Computed values

When an In atom (bonded to 5 O and 1 H; to 5 O without the defect; 2.02 Å from the defect) at interstitial H (charge -1; as H on metal; nearest metals In at 1.9 Å, In at 2.0 Å, Zn at 2.2 Å, Ga at 3.2 Å and Zn at 3.3 Å) in underdense amorphous InGaZnO4 of density 5.53 g/cm³ is calculated with r²SCAN (remark: not checked against measurements; a learned potential made the glass; usually not the lowest form at this charge; without the cell's charged background, about 0.2 eV higher per unit of positive charge; with the core hole its sign may differ), the initial-state In 1s binding-energy shift (relative to its element's mean in the defect-free film) is 0.77 eV and the initial-state In 1s binding-energy shift (relative to the same atom without the defect) is -0.12 eV.